Q: What does DFT (r2SCAN) give for Ti8Zn (I4/mmm)?
A: The closest Ti–Ti contact distance is 2.86 Å and the first-neighbor distance r(Ti–Zn) is 2.87 Å.

Q: What does DFT (r2SCAN) give for monoclinic Mg2Ag5In3 (No. 12)?
A: The closest Ag–Ag contact distance is 2.76 Å, the first-neighbor distance r(Ag–In) is 2.76 Å and the first-neighbor distance r(Mg–Ag) is 2.90 Å.

Q: What does r²SCAN+rVV10 give for orthorhombic Fr2Ni3S4 (No. 69)?
A: The first-neighbor distance r(Ni–S) is 2.20 Å and the first-neighbor distance r(Fr–S) is 3.50 Å.

Task: estimate the r²SCAN+rVV10 result for monoclinic GaTeI (No. 14).
Answer: first-neighbor distance r(Ga–I) 2.55 Å and first-neighbor distance r(Ga–Te) 2.63 Å

Q: What does DFT (r2SCAN) give for YPd4In3 (P4/mmm)?
A: The first-neighbor distance r(Pd–In) is 2.82 Å and the first-neighbor distance r(Y–Pd) is 2.94 Å.

Q: What does r²SCAN+rVV10 give for monoclinic Rb2AcNpTe4 (No. 10)?
A: The first-neighbor distance r(Np–Te) is 3.20 Å, the first-neighbor distance r(Ac–Te) is 3.32 Å and the first-neighbor distance r(Rb–Te) is 3.61 Å.

Q: What does DFT (r2SCAN) give for tetragonal VPd4Al (No. 123)?
A: The first-neighbor distance r(Pd–Al) is 2.57 Å and the first-neighbor distance r(V–Pd) is 2.68 Å.

Task: estimate the r²SCAN+U result for orthorhombic Sr2CoO4 (No. 64).
Answer: first-neighbor distance r(Co–O) 1.76 Å and first-neighbor distance r(Sr–O) 2.47 Å

Task: estimate the r²SCAN+U result for monoclinic K2BaUI8 (No. 10).
Answer: first-neighbor distance r(U–I) 3.03 Å, first-neighbor distance r(Ba–I) 3.32 Å and first-neighbor distance r(K–I) 3.40 Å

Q: What does DFT (r2SCAN) give for orthorhombic ScZr2Rh2 (No. 63)?
A: The first-neighbor distance r(Zr–Rh) is 2.75 Å and the first-neighbor distance r(Sc–Rh) is 2.84 Å.

Q: What does DFT (r2SCAN) give for tetragonal Sr2AuIn7 (No. 99)?
A: The first-neighbor distance r(Au–In) is 2.68 Å, the closest In–In contact distance is 2.80 Å, the first-neighbor distance r(Sr–Au) is 3.58 Å and the first-neighbor distance r(Sr–In) is 3.60 Å.

Q: What does DFT (r2SCAN) give for Y2Pt3CuSn4 (P-4m2)?
A: The first-neighbor distance r(Pt–Sn) is 2.58 Å, the first-neighbor distance r(Cu–Sn) is 2.63 Å and the first-neighbor distance r(Y–Sn) is 3.32 Å.